[PW91] B12PbSn (space group P4/mmm), at 12 GPa (remark: doubtful): hole mass (harmonic mean over directions) = 0.400 m_e
[RPBE] ScGaAl2O6 (space group R3) (remark: doubtful): hole mass (harmonic mean over directions) = 4.445 m_e
[rSCAN] HfSnO4 (space group Cmmm), uniaxial [010] strain of -1%: hole mass (harmonic mean over directions) = 1.673 m_e
[LDA] ZrI4 (space group P-43m), +1% equibiaxial strain in (001): hole mass (harmonic mean over directions) = 0.991 m_e, energy relative to the unstrained cell = 0.320 meV/atom, mean in-plane stress, positive in tension = 0.154 GPa
[LDA] GeF2 (space group Pnma), -1.5% equibiaxial strain in (001) (remark: doubtful): hole mass (harmonic mean over directions) = 3.402 m_e
[LDA] Ta3VS10 (space group Pm): hole mass (harmonic mean over directions) = 1.514 m_e
[r²SCAN] Pb2TiSnO6 (space group I4mm), -0.8% equibiaxial strain in (001): hole mass (harmonic mean over directions) = 0.628 m_e, energy relative to the unstrained cell = 1.538 meV/atom, mean in-plane stress, positive in tension = -2.119 GPa
[WC] Al2SeS (space group Pmn21): hole mass (harmonic mean over directions) = 0.971 m_e